First-principles data

Experimentally, MoOCl2 (monoclinic, C2/m) has a density of 3.9 g/cm³. r2SCAN+rVV10 predicts that orthorhombic MoOCl2 in Immm has a density of 3.92 g/cm³, a decomposition energy ΔEd (compound minus competing phases) of 32 meV per atom, an atomization energy per atom of 4.41 eV per atom and a D(EF) of 0.11 per eV per atom.
r2SCAN gives orthorhombic Sc2ZrRu in Cmcm a density of 5.59 g/cm³, a decomposition energy ΔEd (compound minus competing phases) of 58 meV per atom, an atomization energy per atom of 5.34 eV per atom and a D(EF) of 0.96 per eV per atom.
r2SCAN predicts that rhombohedral MgSi3 in R-3m has a density of 2.32 g/cm³, a decomposition energy ΔEd (compound minus competing phases) of 169 meV per atom, an atomization energy per atom of 3.84 eV per atom and a D(EF) of 0.14 per eV per atom.
r2SCAN gives cubic Sr3ThFe4Sn12 in Pm-3n a density of 7.44 g/cm³, a decomposition energy ΔEd (compound minus competing phases) of 195 meV per atom, an atomization energy per atom of 3.62 eV per atom and a D(EF) of 0.50 per eV per atom.
PBEsol gives tetragonal La3Mn2N6 in I4/mmm a density of 7.09 g/cm³, a decomposition energy ΔEd (compound minus competing phases) of 36 meV per atom and a D(EF) of 0.43 per eV per atom.
r2SCAN gives monoclinic Ga3Ge2 in C2/m a density of 5.64 g/cm³, a decomposition energy ΔEd (compound minus competing phases) of 34 meV per atom, an atomization energy per atom of 3.22 eV per atom and a D(EF) of 0.19 per eV per atom.
r2SCAN+rVV10 gives monoclinic SnNb2O5 in P21/c a density of 5.80 g/cm³, a decomposition energy ΔEd (compound minus competing phases) of 56 meV per atom, an atomization energy per atom of 6.42 eV per atom and a D(EF) of 0.17 per eV per atom.
r2SCAN gives orthorhombic Pb2Ta2O7 in Cmc21 a density of 9.47 g/cm³, a decomposition energy ΔEd (compound minus competing phases) of 36 meV per atom and an atomization energy per atom of 6.23 eV per atom.
r2SCAN gives orthorhombic Sr2AlSbO5 in Pna21 a density of 4.79 g/cm³, a decomposition energy ΔEd (compound minus competing phases) of 71 meV per atom and an atomization energy per atom of 5.37 eV per atom.
r2SCAN gives FeCoPd4Be6 in P4/mmm a density of 7.90 g/cm³, a decomposition energy ΔEd (compound minus competing phases) of 60 meV per atom, an atomization energy per atom of 4.46 eV per atom and a D(EF) of 0.24 per eV per atom.
r2SCAN predicts that monoclinic Sc4Mn in C2/m has a density of 3.43 g/cm³, a decomposition energy ΔEd (compound minus competing phases) of 58 meV per atom, an atomization energy per atom of 3.85 eV per atom and a D(EF) of 0.96 per eV per atom.
r2SCAN predicts that trigonal Nb4V3Mn11 in P-3m1 has a density of 7.47 g/cm³, an atomization energy per atom of 4.17 eV per atom and a D(EF) of 0.863 per eV per atom.
In experiments on MgSe (phase not stated), the cohesive energy is 662 kJ/mol (heats of formation). In experiments on MgSe (rock salt, Fm-3m), the density is 4.2 g/cm³. r2SCAN gives tetragonal MgSe in P42/mmc a density of 3.34 g/cm³ and an atomization energy per atom of 3.35 eV per atom.
r2SCAN gives Zr5Al3C2 in Pmmn a density of 5.40 g/cm³, a decomposition energy ΔEd (compound minus competing phases) of 57 meV per atom, an atomization energy per atom of 6.13 eV per atom and a D(EF) of 0.39 per eV per atom.
r2SCAN predicts that RaSiF6 in F-43m has a density of 4.48 g/cm³, a decomposition energy ΔEd (compound minus competing phases) of 47 meV per atom and an atomization energy per atom of 5.20 eV per atom.
r2SCAN predicts that orthorhombic Zr2MoReN4 in Pmn21 has a density of 9.86 g/cm³, an atomization energy per atom of 6.56 eV per atom and a D(EF) of 0.299 per eV per atom.
r2SCAN+U gives MnSi2B2O8 in P-3 a density of 3.33 g/cm³ and a decomposition energy ΔEd (compound minus competing phases) of 27 meV per atom.
r2SCAN+rVV10 predicts that Pt3P7 in R-3 has a density of 7.55 g/cm³, a decomposition energy ΔEd (compound minus competing phases) of 370 meV per atom, an atomization energy per atom of 4.67 eV per atom and a D(EF) of 0.48 per eV per atom.
r2SCAN gives FeIrSi in Pnma a density of 11.20 g/cm³, a decomposition energy ΔEd (compound minus competing phases) of 72 meV per atom, an atomization energy per atom of 5.92 eV per atom and a D(EF) of 0.15 per eV per atom.
r2SCAN predicts that PtTi2O6 in Pnnm has a density of 6.74 g/cm³, a decomposition energy ΔEd (compound minus competing phases) of 12 meV per atom and an atomization energy per atom of 5.98 eV per atom.
r2SCAN gives monoclinic TbTiTaN4 in P21/c a density of 9.13 g/cm³ and a decomposition energy ΔEd (compound minus competing phases) of 1 meV per atom.
r2SCAN+rVV10 predicts that orthorhombic NbSn2Bi in Fmmm has a density of 8.46 g/cm³, a decomposition energy ΔEd (compound minus competing phases) of 183 meV per atom, an atomization energy per atom of 4.00 eV per atom and a D(EF) of 0.55 per eV per atom.
r2SCAN gives HfFe2Si2 in Pbcm a density of 8.75 g/cm³, a decomposition energy ΔEd (compound minus competing phases) of -14 meV per atom, an atomization energy per atom of 5.54 eV per atom and a D(EF) of 0.49 per eV per atom.
r2SCAN+U predicts that KCr2OsO6 in P6322 has a density of 4.81 g/cm³ and a decomposition energy ΔEd (compound minus competing phases) of 45 meV per atom.
Experimentally, La2O3 (P-3m1) has a density of 6.51 g/cm³ (approximate) and a cohesive energy of 6.98 eV per atom (atomization enthalpy at 298 K, from measured heats, thermochemical cycle). r2SCAN predicts that rhombohedral La2O3 in R-3c has a density of 6.14 g/cm³ and an atomization energy per atom of 6.91 eV per atom.
r2SCAN gives orthorhombic Zr2SiN4 in Pbam a density of 5.99 g/cm³, a decomposition energy ΔEd (compound minus competing phases) of 222 meV per atom, an atomization energy per atom of 6.44 eV per atom and a D(EF) of 0.01 per eV per atom.
r2SCAN gives triclinic Ag2Zn2SiO5 in P-1 a density of 5.49 g/cm³, a decomposition energy ΔEd (compound minus competing phases) of 25 meV per atom and an atomization energy per atom of 4.36 eV per atom.
r2SCAN predicts that trigonal KGaSiO4 in P31c has a density of 3.23 g/cm³, a decomposition energy ΔEd (compound minus competing phases) of -38 meV per atom and an atomization energy per atom of 5.37 eV per atom.
r2SCAN+rVV10 predicts that monoclinic In5As3N2 in P21 (spin-unpolarized) has a density of 6.10 g/cm³, an atomization energy per atom of 3.41 eV per atom and a D(EF) of 0.007 per eV per atom.
r2SCAN+rVV10 gives triclinic AgGeBr3 in P1 a density of 4.96 g/cm³, a decomposition energy ΔEd (compound minus competing phases) of 19 meV per atom and an atomization energy per atom of 2.83 eV per atom.
r2SCAN gives W3SiN6 in P-3m1 a density of 10.92 g/cm³, a decomposition energy ΔEd (compound minus competing phases) of 165 meV per atom, an atomization energy per atom of 6.30 eV per atom and a D(EF) of 0.14 per eV per atom.
r2SCAN predicts that BaSrIn4 in Imm2 has a density of 6.05 g/cm³, a decomposition energy ΔEd (compound minus competing phases) of 18 meV per atom, an atomization energy per atom of 2.86 eV per atom and a D(EF) of 0.19 per eV per atom.